formula, system, theory, remark, result
amorphous InGaZnO4 of low density (5.53 g/cm³), "Zn atom (bonded to 5 O at 1.91 to 2.43 Å), defect-free, quenched sample 7", r2SCAN with semicore states, "such values missed their lab check; a learned potential made the glass; the sign means little, as η is near 1", ⁶⁷Zn NMR quadrupolar coupling parameter C_Q -28.6 MHz
boundary in a bicrystal of WC-type TaN twinned on (30-32), -, LDA + Landauer transport, "the same calculation in r2SCAN missed its lab check on pure metals' clean boundaries; a lower structure may exist; sensitive to the cell, as the crystal has few channels; its magnetic state is unsure", spin-up resistance-area product 177 fΩ m²; spin-resolved specific resistance (spin down) 177 fΩ m²
gas-phase reaction SbH2(OtBu) → SbH2(OH) + Me2C=CH2, -, transition-state theory on PBE0-D3(BJ), not checked against measurements, log10 k∞ (s⁻¹) at 200 °C -11.1; log10 k∞ (s⁻¹) at 300 °C -6.8; log10 k∞ (s⁻¹) at 400 °C -3.7
the reaction Mo(NH3)Cl5* → Mo(NH3)Cl4* + Cl* on Mo/N-terminated β-Mo2N(001), -, r2SCAN+rVV10//rev-vdW-DF2, this method puts whole depositions too far uphill; may include the slab's own magnetism, ΔE_rxn (species adsorbed separately) -2.70 eV
gas-phase dissociative electron attachment e⁻ + Ru(dmbd)(CO)2 → Ru(dmbd)(CO)⁻ + CO, "dmbd: 2,3-dimethylbutadiene", B2GP-PLYP-D3(BJ)//ωB97X-D3(BJ), not checked against measurements, thermodynamic threshold energy at 0 K 1.25 eV
dissociation of adsorbed SiCl2CH3 into adsorbed CH3 and SiCl2 on Si-terminated hexagonal MoSi2(10-11), -, harmonic transition-state theory on rev-vdW-DF2, this method missed its lab check on barriers, "log10 of the rate constant of the forward reaction in s⁻¹ at 200 °C 6.2; log10 of the rate constant of the forward reaction in s⁻¹ at 300 °C 7.2; log10 of the rate constant of the forward reaction in s⁻¹ at 400 °C 8.0; log10 of the reverse rate constant in s⁻¹ at 300 °C, per site at unit coverages 3.5"
"lone gold adatom on suspended monolayer graphene with a subnanometre pore of one missing C6 ring, its 6 rim atoms replaced by nitrogen", where the adatom comes to rest, r2SCAN+rVV10, -, Bader charge on the Au atom 0.52 e; local magnetic moment on the Au atom from Hirshfeld partitioning 0.00 μ_B; total magnetization 0 μ_B; minimum Au–N distance 2.38 angstrom
amorphous Ga2O3, "Ga atom (bonded to 4 O; 2.01 Å from the defect) at an O vacancy (charge +2; the missing O was bonded to 3 Ga; nearest metals Ga at 1.9 Å, Ga at 2.0 Å, Ga at 2.1 Å, Ga at 2.7 Å and Ga at 2.9 Å)", r2SCAN meta-GGA, such values missed their lab check; a learned potential made the glass, ⁷¹Ga quadrupole coupling C_Q (eQV_zz/h) 8.0 MHz; electric field gradient asymmetry parameter 0.78
amorphous SiO2 with 4.1 OH/nm², "reaction [C7H17NO2Si]H* + Ru(EtCp)2 → [C7H17NO2Si]Ru(EtCp)* + EtCpH (Ru(EtCp)2 = bis(ethylcyclopentadienyl)ruthenium) at a full inhibitor layer of (3-aminopropyl)triethoxysilane (bound by APTES + H* → SiC7H18NO2* + C2H6O; 1.4 per nm²), less one molecule per cell,, surface cell area 1.45 nm²", ωB97M-V//r2SCAN+rVV10, not checked against measurements; one patch of a glass that a learned potential made; other bonds change too; the separated products may be too high; the slab has a lower form, E(separated products) − E(separated reactants) 2.66 eV
product adduct in the gas-phase ligand-exchange reaction of AlCl3 with AlH3 to give AlHCl2 and AlH2Cl, S = 0, ωB97X-D3(BJ), -, interatomic distance R(Al-Cl) for the bond cleaved during the reaction 2.26 angstrom; Mayer bond order of the Al–Cl bond broken in the reaction 0.69; interatomic distance R(Al-H) for the bond cleaved during the reaction 4.24 angstrom; Mayer bond order of the Al–H bond broken in the reaction 0.00; Al–H distance (bond formed in the reaction) 1.56 angstrom; bond order (Mayer) of the Al–H bond formed on going from reactants to products 0.97
polar orthorhombic (Pca21) Hf0.5Zr0.5O2 with Ca on 6.25% of the cation sites and compensating vacancies on 3.12% of the O sites, "Hf15Zr15Ca2O62 SQS (one configuration), (111) film, in-plane strain 0% biaxial, single domain, long axis labelled 1, polarization axis labelled 3 with its sense taken from the fluorite parent", DFT-LDA, not checked against measurements, stiffness coefficient C44 82 GPa; stiffness coefficient C55 78 GPa; stiffness coefficient C66 110 GPa
"amorphous mixed oxide of indium, gallium and zinc in the atomic proportions 1:3:6", "O vacancy holding one H (charge 0; as H on metal; the missing O was bonded to 1 In and 2 Zn; nearest metals Zn at 1.8 Å, In at 2.2 Å, Zn at 2.5 Å, Zn at 2.8 Å and Zn at 3.0 Å)", HSE06 hybrid DFT, not checked against measurements; a learned potential made the glass; it may ionize in a larger cell, energy relative to the average of the states with one more and one fewer electron (positive means this form is never stable) 0.55 eV